Formula; Space group; Functional; Result
MgAl2Te4; R-3m; rev-vdW-DF2; bulk modulus 27 GPa
Rb2PdOSe; Imm2; rev-vdW-DF2; computed electronic band gap 0.82 eV
Cs2NaRhCl6; Fm-3m; r2SCAN; computed minimum vertical band gap 1.711 eV
RbKCdO2; I4mm; MACE-MPA-0 (machine-learned potential); lowest zone-center optical phonon frequency (negative if imaginary) 63.17 cm^-1